Calculated properties

According to rev-vdW-DF2, SiH2CH3 on Si-terminated C54 TiSi2(111) with 17.6 preadsorbed Ti atoms per nm² (surface cell area 1.36 nm²) (remark: the program warned about an electronic state; an adsorbed state may be short-lived) has a shortest bond from adsorbate Si to surface Ti of 2.49 Å, a shortest bond from adsorbate H to surface Ti of 1.97 Å, a longest C-H bond length within the adsorbate of 1.12 Å, a C-Si bond length within the adsorbate of 1.93 Å and a longest Si-H bond length within the adsorbate of 1.65 Å.
According to vdW-DF2, SiH3(NiPr2) adsorbed on bare TiN(111), ending in Ti (coverage 1.08 per nm², intact) (remark: at best metastable, as a reacted form is lower in r2SCAN+rVV10) has a shortest bond from adsorbate Si to surface Ti of 2.58 Å.